Calculated properties

HSE06 hybrid DFT predicts that a sheet of BiSbI2Br4 has a VBM depth below vacuum of 7.2 eV.

DFT (PBE) predicts that the (11-20) surface of Cs2O in R-3m (6.4 Å film) has a VBM depth below vacuum of 2.3 eV.

r2SCAN meta-GGA gives a sheet of TiSnPtSe6 in Cm (1 monolayer) a VBM depth below vacuum of 5.6 eV.

DFT (PBE) gives a (010)-oriented surface of Sc2TiSiO7 in Cm (8.7 Å thick film) a VBM depth below vacuum of 6.3 eV.

SCAN predicts that a sheet of ScSbSe2Te in R3m (1 monolayer) (remark: doubtful) has a VBM depth below vacuum of 6.3 eV.

DFT (PBEsol) predicts that a neutral tellurium-site vacancy (V_Te) in a sheet of MoSeTe (36 atoms per supercell) (remark: doubtful) has a VBM depth below vacuum of 5.5 eV.

DFT (PBEsol) gives a (010)-oriented surface of ordered Ge0.5Si0.5O2 in P21/c (8.7 Å thick film) a VBM depth below vacuum of 8.5 eV.

PW91 gives a (100)-oriented surface of ordered Mg0.5Zn0.5O in Pmn21 (4.9 Å thick film) a VBM depth below vacuum of 5.6 eV.